Within PBE, trigonal Cu2InGaO4 [P-3m1, #164] ((0001) in-plane biaxial strain of +2.4%, no out-of-plane cell relaxation) (remark: without LO-TO splitting) is found to have a highest phonon wavenumber at q = 0 (without LO–TO splitting) of 657 cm^-1.